Computed values

crystal; symmetry; theory; volume [A^3/atom]
HfBa4As4; P-43n; r2SCAN+rVV10; 35.0